According to r2SCAN+rVV10, the (011) surface of Sc(NH₃)Br₃ in P-1 (terminated by 2 H, with Br beneath) has a theoretical Eg(surface) of 3.35 eV.